Simulation summary

| formula | symmetry | system | method | average nearest-neighbor distance [Å] | distance between the top and bottom atomic planes of the slab [Å] | shortest interatomic distance [Å] |
|---|---|---|---|---|---|---|
| Ti6MoCo5 | Cmmm | (010) slab, 6.3 Å thin film | r2SCAN | 2.506 | 4.300 | 2.397 |